Simulation summary

DFT-PBEsol run on Mn_5 cluster on TiN(111) with F at 100% of the next-layer N sites, most stable structure located, not reacted with the substrate (remark: the same calculation in r2SCAN+rVV10 missed its lab check; a larger cell may hold a lower, longer shape; rests on an intact structure that is metastable against reacting with the surface; an idealized termination) finished: binding energy per atom against isolated adatoms (positive if bound) = 1.70 eV, energy to detach one atom as an isolated adatom = 2.69 eV, binding energy per atom against free atoms (positive if bound) = 1.81 eV, energy to split into adsorbed clusters of 3 and 2 atoms = 3.88 eV
r2SCAN+rVV10 run on supported Zn_5 cluster on 1L HfS2 (1T polytype), most stable structure located, not reacted with the substrate (remark: this method missed its lab check) finished: binding energy per atom against isolated adatoms (positive if bound) = 0.60 eV, energy to detach one atom as an isolated adatom = 0.66 eV, energy per atom relative to the bulk metal = 0.90 eV, binding energy per atom against free atoms (positive if bound) = 0.79 eV, energy to split into adsorbed clusters of 3 and 2 atoms = 0.96 eV
RPBE run on adsorbed Pd cluster of size n = 4 on Al(111), most stable structure located, not reacted with the substrate (remark: the same calculation in r2SCAN+rVV10 missed its lab check; a larger cell may hold a lower, longer shape; rests on an intact structure that is metastable against reacting with the surface) finished: binding energy per atom against isolated adatoms (positive if bound) = 0.08 eV, energy to detach one atom as an isolated adatom = 0.10 eV, binding energy per atom against free atoms (positive if bound) = 3.79 eV, energy to split into adsorbed clusters of 2 and 2 atoms = 0.16 eV
r2SCAN+rVV10 run on a 6-atom Ti cluster on bare rutile TiO2(110), lowest form found, unreacted with the surface (remark: this method missed its lab check; the intact adatom is only metastable; a larger cell may hold a lower, longer shape; rests on an intact structure that is metastable against reacting with the surface; depends on the slab's thickness) finished: binding energy per atom against isolated adatoms (positive if bound) = -0.61 eV, energy to detach one atom as an isolated adatom = -1.78 eV
r2SCAN+rVV10 run on a 4-atom Au cluster on β-Si3N4(10-10) with 4.5 NH2 and 4.5 NH per nm², lowest form found, unreacted with the surface (remark: this method missed its lab check; may include a change of the surface itself) finished: binding energy per atom against isolated adatoms (positive if bound) = 1.35 eV, energy to detach one atom as an isolated adatom = 2.01 eV, energy per atom relative to the bulk metal = 1.09 eV, binding energy per atom against free atoms (positive if bound) = 2.73 eV, energy to split into adsorbed clusters of 2 and 2 atoms = 0.19 eV
HSE06+D3(BJ)//r2SCAN+rVV10 run on adsorbed Re2 cluster on an α-cristobalite SiO2(101) slab with areal densities of 2.4 nm⁻² for OSi(CH3)3 and 2.4 nm⁻² for OH, most stable structure located, not reacted with the substrate (remark: the same calculation in r2SCAN+rVV10 missed its lab check; an atom lies within the surface; may include a change of the surface itself; rests on an intact structure that is metastable against reacting with the surface) finished: binding energy per atom against isolated adatoms (positive if bound) = 1.30 eV, energy to detach one atom as an isolated adatom = 2.61 eV
RPBE run on antimony cluster (n = 2) on a bare TiC(100) substrate, most stable structure located, not reacted with the substrate (remark: the same calculation in r2SCAN+rVV10 missed its lab check) finished: binding energy per atom against isolated adatoms (positive if bound) = 0.50 eV, energy to detach one atom as an isolated adatom = 1.01 eV, binding energy per atom against free atoms (positive if bound) = 2.53 eV
DFT-PBEsol run on 5-atom Ni cluster on the hydroxylated m-HfO2 (-111) surface, with terminal and bridging OH coverages of 2.3 and 2.3 nm⁻², most stable structure located, not reacted with the substrate (remark: the same calculation in r2SCAN+rVV10 missed its lab check) finished: binding energy per atom against isolated adatoms (positive if bound) = 0.29 eV, energy to detach one atom as an isolated adatom = 0.58 eV, energy per atom relative to the bulk metal = 1.75 eV, binding energy per atom against free atoms (positive if bound) = 3.71 eV
RPBE run on clean Ta-terminated θ-TaN(0001) surface with an adsorbed Re_4 cluster, most stable structure located, not reacted with the substrate (remark: the same calculation in r2SCAN+rVV10 missed its lab check) finished: binding energy per atom against isolated adatoms (positive if bound) = 0.07 eV, energy to detach one atom as an isolated adatom = 0.36 eV, energy per atom relative to the bulk metal = 0.72 eV, binding energy per atom against free atoms (positive if bound) = 6.32 eV, energy to split into adsorbed clusters of 2 and 2 atoms = 0.67 eV
DFT-PBEsol run on adsorbed Mn cluster of size n = 4 on Ti(0001), most stable structure located, not reacted with the substrate (remark: the same calculation in r2SCAN+rVV10 missed its lab check; includes a change of the slab's own moment; rests on an intact structure that is metastable against reacting with the surface; the program warned about an electronic state; the slab's magnetism may be an artefact; its magnetic state differs between methods) finished: binding energy per atom against isolated adatoms (positive if bound) = 0.26 eV, energy to detach one atom as an isolated adatom = 0.23 eV, binding energy per atom against free atoms (positive if bound) = 3.95 eV, energy to split into adsorbed clusters of 2 and 2 atoms = 0.61 eV
r2SCAN+rVV10 run on 5-atom Co cluster on bare CoSi2(111), ending in a Si-Co-Si trilayer, most stable structure located, not reacted with the substrate (remark: this method missed its lab check; the flat form isn't level) finished: binding energy per atom against isolated adatoms (positive if bound) = -0.76 eV, energy to detach one atom as an isolated adatom = -1.73 eV, binding energy per atom against free atoms (positive if bound) = 4.76 eV, energy to split into adsorbed clusters of 3 and 2 atoms = -0.40 eV
RPBE run on a 5-atom Sb cluster on Ru(0001), with a quarter layer of O in hcp hollows (2×2), lowest form found, unreacted with the surface (remark: the same calculation in r2SCAN+rVV10 missed its lab check) finished: binding energy per atom against isolated adatoms (positive if bound) = -0.32 eV, energy to detach one atom as an isolated adatom = -0.55 eV, binding energy per atom against free atoms (positive if bound) = 3.01 eV